r2SCAN predicts that ScP5 [P21/m, monoclinic] has a C46 of -2.8 GPa.

r2SCAN predicts that Y2Pt [C2/m, monoclinic] has a shortest Y–Pt bond length of 2.86 Å.